vdW-DF-C09 run on CsH in Pm-3m, +3% biaxial strain in the (111) plane finished: hole mass (harmonic mean over directions) = 0.445 m_e, energy relative to the unstrained cell = 4.196 meV/atom, mean in-plane stress, positive in tension = 0.824 GPa
DFT-LDA run on C14H4Se12 in P21, no. 4 finished: hole mass (harmonic mean over directions) = 1.117 m_e
r2SCAN meta-GGA run on SrTiV2O8 in P-3, no. 147, on the lattice of SrGeV2O8 (remark: doubtful) finished: hole mass (harmonic mean over directions) = 5.342 m_e
r2SCAN meta-GGA run on gamma-lead tetragermanate, +3.6% uniaxial strain along [100] (remark: doubtful) finished: hole mass (harmonic mean over directions) = 2.817 m_e